First-principles data

The initial uptake of tricarbonyl(trimethylenemethane)ruthenium after the inhibitor acetic acid (100 Pa; a layer with a one-molecule gap in each cell wherever it stays) on disordered RuO2 layer on Ru(0001), with 3.8 OH per nm² (a model of ruthenium's native oxide) versus amorphous SiO2 with 4.1 OH per nm² (precursor at 10 Pa) was studied in transition-state theory on r²SCAN+rVV10 (no better than guessing on published processes) (remark: this method missed its lab check on sticking probabilities; first steps on ideal surfaces, not a film's selectivity; one patch of a glass that a learned potential made; the limits are for a further step that takes 1 s or no time; the reference surface relaxed to a lower form; the slab has a lower form; this approach missed its lab check on selectivity; uptake on oxidised Ru is rough), where its lower limit of log10 of the uptake rate on oxidised Ru over that on SiO2 at 250 °C equals 2.5 and its upper estimate of the log10 relative uptake rate, surface-oxidized Ru versus SiO2, at 250 °C equals 4.8.